{"compound": "Ca₂GeTe₄", "space_group": "Pnma", "method": "r2SCAN+rVV10", "E(VB) − E(VB−1) [eV]": 0.00}
{"compound": "CaCu2Al2", "space_group": "I4/mmm", "method": "r²SCAN", "bare Drude plasma energy [eV]": 6.62, "minimum unscreened plasma energy over polarizations [eV]": 6.47, "ħω of the lowest plasmon [eV]": 12.62, "localised surface plasmon Q factor (−ε_1/ε_2) for 633 nm light": 1.3, "solar-weighted absorptance of an optically thick sample [%]": 25, "luminous transmittance T_lum for a 10 nm thin film [%]": 40}
{"compound": "potassium neptunium plutonium oxide K₄NpPu₃O₁₂", "space_group": "C2/m", "method": "r²SCAN", "magnetic moment on the neptunium atom [μ_B]": -0.96}
{"compound": "intermetallic BaCaCu₂", "space_group": "Amm2", "method": "r²SCAN", "imaginary part of the interband dielectric function at 0.5 eV": 55, "imaginary part of the interband dielectric function at 0.75 eV": 43, "imaginary part of the interband dielectric function at 1 eV": 24, "imaginary part of the interband dielectric function at 1.25 eV": 15, "imaginary part of the interband dielectric function at 1.5 eV": 18, "imaginary part of the interband dielectric function at 2 eV": 9.7}